{"compound": "self-trapped holes (a peroxide at charge +2) in amorphous Ga-Zn oxide (Ga:Zn = 1:1)", "system": "charge +2, as a peroxide ion, with O bonded to Ga at 1.86 Å, Zn at 1.95 Å, and O bonded to Zn at 2.00 Å, Zn at 2.02 Å", "method": "r2SCAN", "remark": "a learned potential made the glass", "O-O bond length [Å]": 1.495, "highest harmonic wavenumber of the defect's atoms, with the host held [cm-1]": 848, "mean Bader charge of that O [e]": -0.70}
{"compound": "α-quartz germania", "space_group": "P3₁21", "system": "Y-on-Ge substitution (Y_{Ge}), charge +1, spin 1, about C1 symmetry, nucleus: Y with 7 O at 2.01 to 2.87 Å, part of the defect, 3.27 Å from the atom with the most spin", "method": "r2SCAN on HSE06 geometries", "remark": "a lower, rearranged state exists; the ground state is unsure", "net spin on the atom (in its Voronoi cell) [electrons]": -0.010}
{"compound": "a-Al₂O₃ on a-InGaZnO₄", "system": "Ga vacancy with added 2 H (charge -1; 2.3 Å into the amorphous InGaZnO4 from the interface; nearest its centre are Zn at 1.1 Å, O at 2.0 Å and O at 2.0 Å) in a stack", "method": "PBEsol on HSE06 geometries", "remark": "atoms' shifts narrowly missed their lab check; one small model of the interface; includes a wider rearrangement of the stack; an unsure alignment; the passivant doesn't stay bonded at the defect", "initial-state Zn 2p binding-energy shift caused by the defect (one atom 1.1 Å from the defect's centre) [eV]": 0.13, "initial-state O 1s binding-energy shift caused by the defect (one atom 2.0 Å from the defect's centre, the lower in value of 2 sorts there) [eV]": -0.59, "initial-state O 1s binding-energy shift caused by the defect (one atom 2.0 Å from the defect's centre, the higher in value of 2 sorts there) [eV]": 0.42, "initial-state O 1s binding-energy shift caused by the defect (one atom 2.1 Å from the defect's centre) [eV]": 1.24, "initial-state Ga 2p binding-energy shift caused by the defect (one atom 2.6 Å from the defect's centre) [eV]": 0.36, "initial-state O 1s binding-energy shift caused by the defect (one atom 2.6 Å from the defect's centre) [eV]": 0.90}
{"compound": "amorphous In-Zn-O with In:Zn = 1:1", "system": "In atom (neighbours O at 2.06, 2.07, 2.16, 2.23 and 2.31 Å; nearest metal Zn at 3.20 Å; 3.67 Å from the defect) at an O vacancy (charge +2; the missing O was bonded to 2 In and 2 Zn; nearest metals Zn at 2.1 Å, Zn at 2.2 Å, In at 2.3 Å, In at 2.8 Å and In at 3.3 Å)", "method": "r2SCAN ΔSCF", "remark": "not checked against measurements; a learned potential made the glass; without the cell's charged background, about 0.2 eV higher per unit of positive charge", "core-level In 3d binding-energy shift (relative to its element's mean in the defect-free film) [eV]": 0.58}
{"compound": "the reaction HI* → H* + I* on Si-terminated ZrSi2(021) (axes c < a < b)", "method": "rev-vdW-DF2", "remark": "not checked against measurements", "reaction energy (each species adsorbed separately) [eV]": -1.96}
{"compound": "polar orthorhombic HfO₂ (space group 29) with cation-site Y at 6.25% and compensating O vacancies on 1.56% of the O sublattice", "system": "film orientation (111), biaxial strain +3%, one Hf₃₀Y₂O₆₃ SQS, switching path: uniform, via tetragonal", "method": "r2SCAN+rVV10", "remark": "not checked against measurements; the tetragonal structure is no minimum here, so the path may pass by others", "switching barrier [meV per formula unit]": 34.5, "energy of the reversed state relative to the start, with the dopants left in place [meV per formula unit]": 13.1, "spontaneous polarization (half the charge switched along c) [μC/cm²]": 38.7, "spontaneous polarization (normal to the film) [μC/cm²]": 21.8}
{"compound": "oxygen interstitial in a-InGaZnO₄", "system": "site average", "method": "DD-PBE0", "remark": "a learned potential made the glass; not checked against measurements; it may sooner change its charge at some sites; a lower hop is often missed", "lowest single-hop barrier (charge -2, the spare oxide ion moves on) [eV]": 0.96}
{"compound": "amorphous Ga-Zn-O with Ga:Zn = 1:2", "system": "Zn atom (bonded to 4 O; 3.48 Å from the defect) at an O vacancy (charge 0; the missing O was bonded to 1 Ga and 2 Zn; nearest metals Zn at 1.6 Å, Zn at 1.6 Å, Ga at 1.6 Å, Zn at 3.3 Å and Zn at 3.4 Å)", "method": "HSE06 on r2SCAN geometries", "remark": "such values missed their lab check; a learned potential made the glass", "quadrupole coupling C_Q of ⁶⁷Zn [MHz]": 36.9}